First-principles data

PBEsol run on ZrRuCoGa (space group P4/nmm) (remark: doubtful) finished: largest single-site spin moment (m_max) = 0.259 μB